At the DD-RSH-CAM level, monoclinic HfSSe$_{2}$ (P2$_{1}$/m, monoclinic) shows a calculated electronic band gap from the dielectric-dependent range-separated hybrid DD-RSH-CAM of 0.81 eV.